DFT results

| Crystal | Symmetry | System | Theory | Mean density of states in a window of roughly ±0.4 eV centred on E_F [states/eV per atom] |
|---|---|---|---|---|
| Mo₉NiSi₆ | C2 | - | hybrid DFT (HSE06) | 0.417 |
| Zr₆N₂O | Pnnm | neutral missing N atom, 36 atoms per supercell | hybrid DFT (HSE06) | 0.484 |
| Ti₂NbSi₂ | P4/mbm | - | mBEEF | 0.488 |
| BaPtSn₃ | I4mm | neutral missing Pt atom, 25 atoms per supercell | DFT-PBEsol | 0.370 |